Computed values

DFT-r2SCAN predicts that a Ga atom (bonded to 4 O at 1.84 to 1.89 Å) (the lower in coupling of 2 such) in InGaZnO4 quenched into the amorphous state at 270 K ps⁻¹ (quenched structure 1, no defects) (remark: such values missed their lab check; a learned potential made the glass) has a C_Q (e²qQ/h) of ⁷¹Ga of -15.8 MHz and an asymmetry parameter of the nuclear quadrupole interaction of 0.76.
DFT-r2SCAN gives a Ga atom (bonded to 5 O; 3.49 Å from the defect) at an O vacancy (charge 0; the missing O was bonded to 3 Ga; nearest metals Ga at 1.5 Å, Ga at 1.7 Å, Ga at 2.2 Å, Ga at 3.3 Å and Ga at 3.5 Å) in non-crystalline Ga2O3 (remark: such values missed their lab check; a learned potential made the glass) a C_Q (e²qQ/h) of ⁷¹Ga of -13.3 MHz and an asymmetry parameter of the nuclear quadrupole interaction of 0.54.
DFT-r2SCAN gives a Ga atom (bonded to 4 O at 1.81 to 1.92 Å) (the 2nd highest in coupling of 3 such) in amorphous In-Ga-Zn oxide (In:Ga:Zn = 1:2:1) (defect-free, quenched sample 2) (remark: such values missed their lab check; a learned potential made the glass) a C_Q (e²qQ/h) of ⁷¹Ga of 16.6 MHz and an asymmetry parameter of the nuclear quadrupole interaction of 0.45.
HSE06 on r2SCAN geometries predicts that a Ga atom (bonded to 4 O; 3.41 Å from the defect) at an O vacancy (charge 0; the missing O was bonded to 2 Ga and 1 Zn; nearest metals Ga at 1.5 Å, Ga at 1.8 Å, Zn at 2.7 Å, Ga at 3.4 Å and Zn at 3.5 Å) in non-crystalline In–Ga–Zn oxide with [In]:[Ga]:[Zn] = 1:3:2 (remark: such values missed their lab check; a learned potential made the glass) has a C_Q (e²qQ/h) of ⁷¹Ga of -12.5 MHz.